First-principles data

1. Au$_2$HfNb$_2$Ta$_3$ [I4mm]: RPA@r2SCAN E$_f$ -0.09 eV/atom
2. MnZnGa [P4/nmm]: DFT-r2SCAN E$_f$ -0.05 eV/atom
3. Cd2PbZnSe4 [I-42m]: DFT-r2SCAN E$_f$ -0.67 eV/atom
4. AgCuGa [P$\bar{6}$m2]: r2SCAN+D3(BJ) E$_f$ 0.02 eV/atom
5. Ga$_2$NP [P$\bar{4}$m2]: DFT-PBEsol E$_f$ -0.32 eV/atom
6. Cs$_2$Li$_2$SSe [P4mm]: BLYP E$_f$ -1.43 eV/atom
7. Ag$_2$CuF$_6$Ga [C2/m]: DFT-HSE06 (remark: doubtful: it relaxed to a cell whose proportions differ from the given one's by over 8%) E$_f$ -1.81 eV/atom
8. MgPdSr [P$\bar{6}$m2]: DFT-HSE06 (remark: doubtful: it includes the strain energy of another functional's geometry) E$_f$ -0.52 eV/atom
9. O$_2$S$_6$SiSn$_6$ [Imm2]: r2SCAN+rVV10 E$_f$ -0.83 eV/atom
10. In$_2$Te$_5$(I): PET-MAD-S 1.6+D3(BJ) (machine-learned potential) (remark: doubtful) E$_f$ -0.32 eV/atom; vs expt.: In2Te5 (phase not stated): formation enthalpy -175.3 kJ/mol, or -0.2596 eV/atom (298.15 K)
11. As$_3$GaIn$_3$Sb [R3m]: PET-OMat-S (machine-learned potential) E$_f$ -0.22 eV/atom
12. HfN$_6$Nb$_2$V$_3$ [P312]: DFT-r2SCAN (remark: doubtful) E$_f$ -1.22 eV/atom
13. AgCuInGaTe4 [I-4]: vdW-DF-cx E$_f$ -0.15 eV/atom
14. ClCsNaO$_2$ [Cm]: DFT-PBEsol E$_f$ -1.19 eV/atom
15. NiTeSe [Pmn21]: DFT-r2SCAN E$_f$ -0.21 eV/atom
16. Ag$_3$Ti$_5$ [P$\bar{4}$m2]: vdW-DF (remark: doubtful: it includes the strain energy of another functional's geometry) E$_f$ 0.12 eV/atom